- hydroxylated (101) face of α-cristobalite SiO2 with 4.9 OH nm⁻² present as single silanols, loss peak (mostly the O-H stretch of hydrogen-bonded OH bonded to Si) in the infrared difference spectrum (after less before, reacting groups only, field normal to the surface, 20 cm-1 line width) of the step O-Hf(C5H5)(OH)2* + H2O → O-Hf(OH)3* + CpH (earlier: HfCp(NMe2)3 binds at O-H and loses NMe2 as HNMe2, then H2O replaces the grafted group's NMe2 with OH, releasing HNMe2 (twice)), 1.6 nm² cell: r2SCAN+rVV10 (remark: such values missed their lab check in r2SCAN+rVV10; the product may have lower forms) harmonic normal-mode frequency 3378 cm⁻¹